{"compound": "gas-phase addition of SiH2Cl2 to WOCl4 to form W(SiH2ClO)Cl5", "method": "transition-state theory with Eckart tunneling on PBE0-D3(BJ)//ωB97X-D3(BJ)", "remark": "not checked against measurements; may be far slower at low pressure", "log10 of the bimolecular rate constant in cm³/(molecule·s) at 100 °C (high-pressure limit)": -26.8, "log10 of the bimolecular rate constant in cm³/(molecule·s) at 200 °C (high-pressure limit)": -24.4, "log10 of the bimolecular rate constant in cm³/(molecule·s) at 300 °C (high-pressure limit)": -22.7, "log10 of the bimolecular rate constant in cm³/(molecule·s) at 400 °C (high-pressure limit)": -21.6}
{"compound": "MoOBr2 on C/Mo(110) at an C precoverage of 8.9 atoms/nm²", "system": "1.12 nm² cell", "method": "r²SCAN+rVV10//rev-vdW-DF2", "remark": "the same calculation in rev-vdW-DF2 missed its lab check on clean surfaces; the surface itself rearranges; the layer rearranges into a higher form than its reference, and a lower one may exist; an adsorbed state may be short-lived; the layer has a lower arrangement that the search missed; may include a further rebuilding of the surface", "chemisorption or physisorption energy (negative if bound) [eV]": -6.09}
{"compound": "decomposition of adsorbed SiClN(C(CH3)(NCH3))(CH3) to adsorbed Me-amd and SiCl on Si-terminated IrSi(011) (lattice parameters b < a < c)", "system": "Me-amd: N,N'-dimethylacetamidinate", "method": "RPBE//rev-vdW-DF2", "E_TS − E_IS, with the adsorbed reactant as initial state [eV]": 1.08}
{"compound": "gas-phase reaction Ru(C2H5)Cp(CO)2 → RuCp(CO)2 + C2H5", "method": "optB88-vdW//PBE0-D3(BJ)", "remark": "not checked against measurements", "heat of reaction, ΔH, at 298 K [kJ mol⁻¹]": 220.3}
{"compound": "aqueous cleavage of the Si-N bond of Si(SiH3)(NH2)2-NHSiH3 (a cluster model of silicon-rich nitride) by HF2⁻", "system": "3 further explicit waters, etchant at 1 mol/L, associative path", "method": "PBE0-D3(BJ)/SMD//B3LYP-D4", "remark": "this method missed its lab check; probably overstates the barrier, as another protonated group would leave first; ωB97M-V's Si-N barriers are far below those from measured etch rates", "Gibbs free energy barrier at 25 °C (largest rise from the reactants or any preceding minimum) [kJ mol⁻¹]": 73.9, "log10 of the per-bond transition state theory rate in s⁻¹ at 25 °C in 1 M etchant": -0.2}
{"compound": "the gas-phase reaction BiH2(OH) → BiH2 + OH", "method": "a collision-limit estimate on ωB97M-V//PBE0-D3(BJ)", "remark": "not checked against measurements", "upper-limit estimate of log10(k_∞ / s⁻¹) at T = 200 °C": -13.2, "upper-limit estimate of log10(k_∞ / s⁻¹) at T = 300 °C": -7.9, "upper-limit estimate of log10(k_∞ / s⁻¹) at T = 400 °C": -4.2}
{"compound": "clean (100) surface of TiN", "system": "bis(tert-butylimido)bis(dimethylamido)molybdenum adsorbed on a full inhibitor layer of bis(dimethylamino)dimethylsilane (bound by SiMe2(NMe2)2 → SiC4H12N* + C2H6N*; 1.1 per nm²), 1.78 nm² cell", "method": "r²SCAN+rVV10", "remark": "not checked against measurements", "molecular adsorption energy (negative if bound) [eV]": -0.90}
{"compound": "hafnium nitride (HfN)", "space_group": "Fm-3m, no. 225", "system": "solute Ti atoms, rich limits set by the pure elements or spontaneous vacancies, ignoring other compounds", "method": "r²SCAN", "remark": "this method missed its lab check", "Hf-rich equilibrium activation enthalpy of diffusion via V_Hf, with its most stable site as the zero of energy [eV]": 5.00, "N-rich equilibrium activation enthalpy of diffusion via V_Hf, with its most stable site as the zero of energy [eV]": 4.12}
{"compound": "Al7BN8", "space_group": "Cm, no. 8", "system": "substitutional Hf on the B site, an ordered alloy", "method": "DD-RSH-CAM", "remark": "spin-orbit coupling matters here, and is left out; less sure for a partly filled d or f shell; a lower state may be missing; a charge may not be stable; the carriers may be the host's own; this method missed its lab check", "(0/-) defect level above the top of the valence band [eV]": 5.13, "(0/-) defect level below the bottom of the conduction band [eV]": 0.78}
{"compound": "Ru(PF3)2/Ru(0001) adsorption system", "method": "rev-vdW-DF2", "Bader charge on the adsorbate (net) [e]": -0.15, "ΔWF on adsorption, 1.02 nm² per adsorbate [eV]": 0.07, "maximum harmonic vibrational wavenumber of the adsorbate [cm-1]": 819}
{"compound": "the gas-phase ion-pair formation e⁻ + CoOF → CoF⁺ + O⁻ + e⁻", "method": "ωB97M-V//ωB97X-D3(BJ)", "remark": "not checked against measurements; unsure, as CCSD(T) disagrees", "thermodynamic energy threshold E_thr at 0 K [eV]": 11.35}
{"compound": "ScAl", "space_group": "Pm-3m, no. 221", "system": "interstitial Cl (Cl_i) diffusion", "method": "r²SCAN+rVV10 + harmonic transition-state theory on rescaled r²SCAN geometries and vibrations", "remark": "not checked against measurements; most of the impurity would be trapped at vacancies, so a measured diffusivity would be lower", "log10 diffusivity (m²/s, T = 100 °C)": -25.7, "log10 diffusivity (m²/s, T = 400 °C)": -17.0, "log10 diffusivity (m²/s, T = 800 °C)": -13.0, "diffusion activation energy Q (from the slope of the Arrhenius plot at 400 °C) [eV]": 1.45, "log10 D_0 (D_0 in m²/s, T = 400 °C)": -6.2}
{"compound": "a free-standing (010) film of 8 cation layers cut from polar orthorhombic (Pca21) ZrO2", "system": "polar axis c, in-plane lattice relaxed, with areas as cut, bare", "method": "r²SCAN+rVV10", "remark": "not checked against measurements", "mid-film polar off-centering as a proportion of bulk, measured along the bulk off-centering direction [%]": 105, "size of the in-plane polar shift between the cation and anion sublattices in the middle of the film [angstrom]": 0.304, "absolute value of the out-of-plane polar displacement u_OOP (cations relative to anions, slab centre) [angstrom]": 0.000}
{"compound": "diamond cubic Si", "space_group": "Fd-3m", "system": "In on Si's site, charge -1, no free-carrier scattering, 1e20 defects/cm³", "method": "PBEsol (partly with r²SCAN force constants) + T-matrix and Boltzmann transport", "remark": "the same calculation in r2SCAN missed its lab check on dopants that give free carriers", "LTC at room temperature with the defect modelled solely by its mass difference ΔM [W/m-K]": 66.3, "lattice thermal conductivity at room temperature with defect scattering from force-constant changes only [W/m-K]": 101}
{"compound": "ligand substitution in water ([Ru(C3H2O4)(H2O)4]⁺ + C3H2O4²⁻ ⇄ [Ru(C3H2O4)2(H2O)2]⁻ + 2 H2O)", "system": "ligand, in any protonation state: malonate", "method": "PBE0-D3(BJ)/SMD//B3LYP-D4 with 12 explicit outer waters", "remark": "the same calculation in ωB97M-V/SMD missed its lab check; the method's mean absolute error on like measurements is 2.2 log units", "log K for binding at 25 °C": 7.6}
{"compound": "amorphous Ga-Zn-O with Ga:Zn = 1:1", "system": "metal with the most spin at an O vacancy holding one H (charge 0; with one electron trapped on metals)", "method": "r²SCAN", "remark": "not checked against measurements; a learned potential made the glass; this method's Ga and In couplings were 30 to 70% too small in two measured radicals; the isotropic part lacks core polarization; such forms are almost never the stable ones; some sites may ionize in a larger cell", "isotropic ⁶⁹Ga hyperfine coupling (mean over 16 sites where that is Ga) [MHz]": 2036, "isotropic ⁶⁹Ga hyperfine coupling (lowest of 16 sites where that is Ga) [MHz]": 636, "isotropic ⁶⁹Ga hyperfine coupling (highest of 16 sites where that is Ga) [MHz]": 3629, "scatter (1σ) of the isotropic ⁶⁹Ga hyperfine coupling (over 16 sites where that is Ga) [MHz]": 867}